BaAg6As2 (P4/mmm) was studied in r²SCAN, where its ρ × λ (worst axis) equals 25.9 ×10⁻¹⁶ Ω m².

CsK2In3Br6 (C2/m) was studied in r2SCAN+rVV10, where its hull distance equals 54 meV atom⁻¹, its cohesive energy equals 2.95 eV atom⁻¹ and its theoretical density equals 4.26 g/cm^3.

ordered SnAs0.75P0.25 (P4/mmm) was studied in r²SCAN, where its DOS-weighted average of E − E_F over occupied As 4p states equals -3.31 eV, its phosphorus 3p occupation number per atom equals 3.7 and its DOS-weighted average of E − E_F over occupied P 3p states equals -3.24 eV.

BaMnO4 (P212121) was studied in r2SCAN+U, where its barium 5p occupation number per atom equals 5.9, its occupied Ba 5p band center relative to the valence band maximum equals -11.23 eV, its manganese 3d occupation number per atom equals 4.8, its occupied Mn 3d band center relative to the valence band maximum equals -5.15 eV, its oxygen 2p occupation number per atom equals 4.8 and its occupied O 2p band center relative to the valence band maximum equals -3.33 eV.

Mo3Zn3C (Fd-3m) was studied in r²SCAN, where its color coordinate L* equals 78, its a* (CIELAB colour) equals 0.00, its CIE 1976 b* coordinate equals 0.00 and its chroma in the CIE L*a*b* colour space equals 0.00.

Bi4CdSe7 (P-3m1) was studied in r2SCAN+rVV10, where its conduction-band effective mass equals 0.18 m0.

Within r²SCAN, Cs2KMn(CN)6 (P21/c) is found to have a net magnetic moment μ of 0.12 μB/atom.

Within r²SCAN, Hf5CuSn3 (P63/mcm) is found to have a R(450 nm) of 45 %, a R(550 nm) of 47 %, a R(633 nm) of 44 % and a R(650 nm) of 44 %.